Simulation summary

When the neutral point defect V_Sn in Ag2CuSnSe4 (I-4) (32-atom supercell, referenced to the pure elements) is calculated with r2SCAN, the defect formation energy is 3.83 eV.
When V2Pt3 (I4/mmm) is calculated with MACE-MPA-0 (machine-learned potential), the elastic constant C44 is 79.09 GPa, the Poisson's ratio (Hill average) is 0.332, the longitudinal speed of sound in a polycrystal is 4.748 km/s, the transverse speed of sound in a polycrystal is 2.382 km/s and the elastic Debye temperature is 325.7 K.